First-principles data

When rhombohedral Hf3Zr2CN4 in R3m (ε_biax = -1% in the (10-10) plane) is calculated with MACE-MPA-0 (machine-learned potential), the energy relative to the unstrained cell is 3.803 meV/atom and the mean in-plane stress, positive in tension is -5.150 GPa.
When monoclinic ordered Hf0.25Ti0.75O2 in C2/m (ε_biax = +1% in the (100) plane) is calculated with GFN1-xTB (tight binding), the energy relative to the unstrained cell is 1.450 meV/atom and the mean in-plane stress, positive in tension is 2.396 GPa.